Simulation summary

Crystal, Space group, Case, expt., Functional, Calculated electronic band gap [eV]
rock-salt calcium monoselenide, "Fm-3m, #225", -, "band gap 3.85 eV (NaCl type, single crystal, 2 K, indirect, X conduction band to Gamma valence band)", HSE06@PBE, 3.09
ZrGeSb, P4/nmm, on the lattice of TiGeSb, -, r²SCAN, 0.00
InAlN2, R-3m, +1% biaxial strain in the (0001) plane, "Al0.5In0.5N (alloy, wurtzite, P63mc): optical gap 2.56 eV (film, sputtered on sapphire, degenerate n-type 10^20-10^21 cm-3, Burstein-Moss shifted)", LDA, 1.70
boron nitride, "F-43m, #216", +1% (110) biaxial strain, "unstrained BN (β, F-43m): band gap 6.27 eV (indirect)", GW (G0W0 from PBE), 5.93
AlBAs2, "P-4m2, #115", P = 6 GPa, -, HSE06@PBE, 1.17
CdMgS2, R3m, -, -, PBE0@PBE, 3.62
3C-SiC, F-43m, -1% uniaxial strain along [110], "unstrained SiC (β, sphalerite, F-43m): band gap 2.3 eV (298 K)", r²SCAN, 1.65
rock-salt BaSe, Fm-3m, at 8 GPa, BaSe (Fm-3m) at ambient pressure: band gap 3.7 eV, MS2, 1.99